Calculated properties

DFT-HSE06 predicts that Al1 Mg2 Na1 S3 Se1 (#8) has a calculated smallest direct gap of 4.215 eV.